At the LDA level, Ba3PbTa2O9 (space group P-3m1) shows a directionally averaged hole effective mass (harmonic mean) of 0.555 m_e. According to WC, rock-salt AgBr (space group Fm-3m) (+1% biaxial strain in the (111) plane, other dimensions held) (remark: doubtful) has a directionally averaged hole effective mass (harmonic mean) of 0.510 m_e. Experiment gives unstrained AgBr (Fm-3m) a hole mass of 1.1 m_e. At the PBE+D3 level, rhombohedral Al4C3 (+0.8% biaxial strain in the (0001) plane) shows a directionally averaged hole effective mass (harmonic mean) of 0.775 m_e, an E(ε) − E(0) of 1.968 meV per atom and a mean in-plane normal stress in the tension-positive convention of 3.395 GPa. According to AM05, BaSrHf2O6 (space group P4/mmm) (+1% uniaxial strain along [001]) (remark: doubtful) has a directionally averaged hole effective mass (harmonic mean) of 1.204 m_e. According to WC, α-BiNbO4 (+3% shear strain between [100] and [010]) has a directionally averaged hole effective mass (harmonic mean) of 2.241 m_e. According to PBEsol, β-quartz SiO2 (+2.4% biaxial strain in the (10-10) plane) (remark: doubtful) has a directionally averaged hole effective mass (harmonic mean) of 2.590 m_e. According to LDA, ZrSi5C6 (space group P3m1) (remark: doubtful) has a directionally averaged hole effective mass (harmonic mean) of 0.570 m_e. At the PBE level, Al4AsPSb2 (space group Fmm2) shows a directionally averaged hole effective mass (harmonic mean) of 0.353 m_e and an E − E(Pm order, 46% unlike pairs) of -1.022 meV per atom. At the r2SCAN level, PbSrTi2O6 (space group Fm-3m) (remark: doubtful) shows a directionally averaged hole effective mass (harmonic mean) of 1.031 m_e. According to PBEsol, HfZrTi2O8 (space group Cmm2) (-0.5% uniaxial strain along [100]) has a directionally averaged hole effective mass (harmonic mean) of 2.376 m_e, an E(ε) − E(0) of 0.364 meV per atom and a σ_uniaxial (tensile > 0) of -1.964 GPa. At the LDA level, a nanosheet of MoS2 (+1% uniaxial strain along a shortest lattice vector) (remark: doubtful) shows a directionally averaged hole effective mass (harmonic mean) of 2.875 m_e. At the revPBE+D3(BJ) level, KF (space group Fm-3m) (+2% uniaxial strain along [001]) (remark: doubtful) shows a directionally averaged hole effective mass (harmonic mean) of 2.946 m_e. According to mBJ, ordered GaP0.5As0.5 (space group Pmn21) (+2% biaxial strain in the (001) plane) has a directionally averaged hole effective mass (harmonic mean) of 0.243 m_e. According to PBE, NaLiNb2O6 (space group R3) (-2% biaxial strain in the (0001) plane) has a directionally averaged hole effective mass (harmonic mean) of 2.318 m_e. At the PBEsol level, BaSrNI (space group R3m) (remark: doubtful) shows a directionally averaged hole effective mass (harmonic mean) of 8.422 m_e. According to GFN1-xTB (tight binding), 27R-SiC (space group R3m) (+1% biaxial strain in the (0001) plane, other dimensions held) has a directionally averaged hole effective mass (harmonic mean) of 0.924 m_e. As measured, unstrained SiC (6H, P63mc) has a hole mass of 1 m_e. At the PBE level, Sc2InGaO6 (space group R3) (+1% biaxial strain in the (0001) plane) (remark: doubtful) shows a directionally averaged hole effective mass (harmonic mean) of 2.811 m_e. At the r2SCAN level, LuScO3 (space group P3m1) shows a directionally averaged hole effective mass (harmonic mean) of 0.911 m_e. According to PBEsol, Sn3GeSi2N8 (space group Imm2) (-1.6% biaxial strain in the (010) plane) has a directionally averaged hole effective mass (harmonic mean) of 0.807 m_e, an E(ε) − E(0) of 8.937 meV per atom and a mean in-plane normal stress in the tension-positive convention of -7.967 GPa. According to LDA, Al3SbAs2 (space group P3m1) has a directionally averaged hole effective mass (harmonic mean) of 0.207 m_e. According to LDA, Pb2MgSe2Te (space group P-3m1) (+2.4% uniaxial strain along [0001], other dimensions held) has a directionally averaged hole effective mass (harmonic mean) of 0.228 m_e. According to PBE, AgTlTeO3 (space group Iba2) (+3.38% shear strain between [100] and [010]) has a directionally averaged hole effective mass (harmonic mean) of 4.106 m_e. At the PBEsol level, B2AsSb (space group R3m) shows a directionally averaged hole effective mass (harmonic mean) of 0.222 m_e. According to PBE, Ge2ZrTiO6 (space group I4mm) has a directionally averaged hole effective mass (harmonic mean) of 0.710 m_e. At the PW91 level, Ge5Si7 (space group P3m1) shows a directionally averaged hole effective mass (harmonic mean) of 0.177 m_e. According to PBE+D3, ordered Se1.5S5.5As (space group P-1) (+1.6% uniaxial strain along [001]) has a directionally averaged hole effective mass (harmonic mean) of 1.394 m_e. According to r2SCAN+rVV10, As2Te3 (space group C2/m) (remark: doubtful) has a directionally averaged hole effective mass (harmonic mean) of 0.176 m_e. As measured, it has a hole mass of 0.5 m_e. According to BLYP, Ca2ZrTiO6 (space group I4/m) (remark: doubtful) has a directionally averaged hole effective mass (harmonic mean) of 0.783 m_e. According to r2SCAN, ordered KCl0.5Br0.5 (space group R-3m) (-0.5% biaxial strain in the (0001) plane) (remark: doubtful) has a directionally averaged hole effective mass (harmonic mean) of 1.808 m_e. According to PBE, Rb3VSe4 (space group I-42m) (remark: doubtful) has a directionally averaged hole effective mass (harmonic mean) of 2.888 m_e. According to r2SCAN, Ga5PAs4 (space group R3m) (+1.5% biaxial strain in the (0001) plane, other dimensions held) has a directionally averaged hole effective mass (harmonic mean) of 0.132 m_e. According to PBEsol, Hf2ZrTiO8 (space group Cm) (at 8 GPa) has a directionally averaged hole effective mass (harmonic mean) of 2.490 m_e.